Computed values

Q: What does MACE-MPA-0 (machine-learned potential) give for AlCuNi<sub>6</sub> (P4/mmm) (+5.4% [001]/[110] shear strain)?
A: The ΔE vs. the undeformed cell is 12.63 meV atom⁻¹ and the τ is 6.673 GPa.

Task: estimate the PET-MAD-S 1.6 (machine-learned potential) result for Mo<sub>2</sub>NbZr<sub>2</sub>C<sub>5</sub> (I4/mmm).
Answer: formation enthalpy -0.49 eV/atom

Task: estimate the PBEsol+D3(BJ) result for TiZrBa<sub>2</sub>O<sub>6</sub> (P4/mmm) (8 GPa).
Answer: computed minimum vertical band gap 2.474 eV

Task: estimate the DFT-r2SCAN result for Al<sub>2</sub>GaN<sub>3</sub> (P6<sub>3</sub>mc) (remark: doubtful: it includes the strain energy of another functional's geometry).
Answer: E − E(P3m1 order, 17% unlike pairs) 0.450 meV atom⁻¹

Q: What does PBE+D3(BJ) give for GeSi3C3Sn (Cm) (+1% biaxial strain in the (100) plane)?
A: The average DOS within approximately ±0.2 eV of the Fermi level is 0.097 states/eV per atom.

Task: estimate the AM05 result for PdNiRu (Fmm2) (remark: doubtful: it includes the strain energy of another functional's geometry).
Answer: formation enthalpy 0.35 eV/atom

Task: estimate the DFT (LDA) result for MnRuLa<sub>2</sub>O<sub>6</sub> (Fm-3m).
Answer: a 7.666 Å, theoretical density 7.810 g/cm^3 and mean nearest-neighbour distance 2.043 Å

Task: estimate the PET-OMAD-S (machine-learned potential) result for Mo<sub>2</sub>W (P-3m1) (-2.4% [0001] uniaxial strain).
Answer: ΔE vs. the undeformed cell 7.412 meV atom⁻¹ and stress along the uniaxial loading direction (positive for tension) -6.699 GPa

Task: estimate the PBE+D3(BJ) result for Bi<sub>3</sub>Sb<sub>3</sub>Se<sub>4</sub>Te<sub>5</sub> (Cm).
Answer: formation enthalpy -0.23 eV/atom

Q: What does DFT-r2SCAN give for AuCs<sub>2</sub>PI<sub>6</sub> (P4/mmm) (remark: doubtful: the k-mesh, or the interpolation on it, may be too coarse)?
A: The average DOS within approximately ±0.2 eV of the Fermi level is 0.147 states/eV per atom.

Q: What does DFT-PBEsol give for Co<sub>12</sub>Hf<sub>2</sub>P<sub>7</sub> (P-6) (AFM, alternating (0001) planes)?
A: The a is 8.799 Å, the unit-cell edge length c is 3.483 Å, the theoretical density is 9.109 g/cm^3 and the mean nearest-neighbour distance is 2.210 Å.

Task: estimate the DFT-PBEsol result for Cd<sub>3</sub>SnSe<sub>2</sub>Te<sub>2</sub> (C2/m) (-1% equibiaxial strain in (001)).
Answer: longest Sn–X distance (X = first-shell neighbor) 3.043 Å and strain perpendicular to the (001) plane 0.846 %